Calculated properties

* SnGeS2Se2, sheet, +1% uniaxial strain along a shortest lattice vector: WC energy relative to the unstrained cell 0.686 meV/atom, uniaxial stress, positive in tension 0.651 N/m